Calculated properties

According to DFT-r2SCAN, Si in P63/mmc (hexagonal-diamond structure, in tension along [0001], other stresses relaxed) (remark: on a k-mesh that may miss the band edges) has a theoretical E_gap (tensile strain = 12.5%) of 0.09 eV, a theoretical E_gap (tensile strain = 15%) of 0.00 eV, a theoretical E_gap (tensile strain = 17.5%) of 0.00 eV, a theoretical E_gap (tensile strain = 20%) of 0.00 eV and a theoretical E_gap (tensile strain = 22.5%) of 0.00 eV.